First-principles data

According to transition-state theory on ωB97M-V//r2SCAN+rVV10, the reaction OH* + iPrOH → OiPr* + H2O (iPrOH = isopropanol) on amorphous Al2O3 with 7.2 OH per 100 Å² of surface (in-plane cell area 1.11 nm², pressure of the gas 10 Pa) (remark: r2SCAN+rVV10 missed its lab check on sticking probabilities; one patch of a glass that a learned potential made; the slab has a lower form) has a lg(r_net / s⁻¹) per site, competing pathways excluded, T = 150 °C of 0.4, a lg(r_net / s⁻¹) per site, competing pathways excluded, T = 250 °C of 0.9, a lg(r_net / s⁻¹) per site, competing pathways excluded, T = 350 °C of 0.6 and a lg(r_net / s⁻¹) per site, competing pathways excluded, T = 450 °C of 0.5.

According to transition-state theory on rev-vdW-DF2//r2SCAN+rVV10, the reaction HfI4 → HfI3* + I* at a full inhibitor layer of trimethoxy(propyl)silane (bound by Si(nPr)(OMe)3 → SiC5H13O2* + CH2O* + ½ H2; 2.0 per nm²), less one molecule per cell, on bare W(110) (1.48 nm² cell, gas at 10 Pa) (remark: not checked against measurements; its electronic state is in doubt; the product can fall back, so it assumes a further step that takes 1 s; the reference layer relaxed to a lower form; with estimated vibrations) has a lg(r_net / s⁻¹) per site, competing pathways excluded, T = 150 °C of -3.3, a lg(r_net / s⁻¹) per site, competing pathways excluded, T = 250 °C of -2.5 and a lg(r_net / s⁻¹) per site, competing pathways excluded, T = 350 °C of -2.0.